Computed values

When a hydroxyl's H at interstitial H (charge -1; with two electrons trapped on metals) in amorphous indium gallium zinc oxide with an atomic ratio of In:Ga:Zn = 5:1:3 is calculated with r2SCAN (remark: such values missed their lab check, which had only other elements; a learned potential made the glass; most sites may ionize in a larger cell; some sites aren't minima in HSE06; most sites include a lasting rearrangement of the glass; most sites are probably less stable than at charge +1), the site-averaged ²H NMR quadrupolar coupling magnitude C_Q (26 sites) is 0.210 MHz, the smallest absolute ²H quadrupole coupling constant C_Q among 26 sites is 0.058 MHz, the max. absolute ²H QCC (C_Q, 26 sites) is 0.299 MHz, the SD (1σ) of abs(C_Q) for ²H over 26 sites is 0.061 MHz, the ²H C_Q magnitude (mean of the 10 sites on O bonded to 2 In and 1 Zn) is 0.212 MHz and the average of abs(C_Q) for hydrogen-2 over the 4 sites where the O it is bound to is bonded to 3 In is 0.227 MHz. We ran HSEsol on Zn on Al's site next to Zr on Al's site in α-Al2O3 (R-3c) (in its lowest form at each charge) (remark: not checked against measurements) and found that its relaxation volume in charge state 0 is 15.3 Å3, its dE_f/dε for biaxial strain in the (001) plane, tension positive, q = 0 is -451 meV/% and its strain coefficient of the formation energy for uniaxial stress along [100], tension positive, charge state q = 0 is -159 meV/%.